{"compound": "HgCd4Se2Te3", "space_group": "R3m, rhombohedral", "system": "pressurized to 2 GPa", "method": "DFT-HSE06", "volume per atom [Å³/atom]": 31.4}
{"compound": "ordered Si0.5Ge0.5", "space_group": "P-3m1, trigonal", "method": "DFT-PBEsol", "volume per atom [Å³/atom]": 21.2}